compound & space group & method & elastic constant (C11) [GPa] & elastic constant (C12) [GPa] & elastic constant (C13) [GPa] & elastic constant (C33) [GPa] & elastic constant (C44) [GPa] & elastic constant (C66) [GPa] \\
\hline
BaNi4In6 & I-42m & DFT (r2SCAN) & 154 & 33.2 & 53.2 & 150 & 48.1 & 37.4 \\
LaPtGeO & P4/nmm & DFT (r2SCAN) & 165 & 58.1 & 69.7 & 98.8 & 37.8 & 19.9 \\